DFT results

beryllium sulfide (BeS) [P$\bar{3}$m1] was studied in HSE06+D3(BJ) (remark: doubtful: it includes the strain energy of another functional's geometry), where its relative energy vs. the wurtzite polymorph equals 138.0 meV atom⁻¹.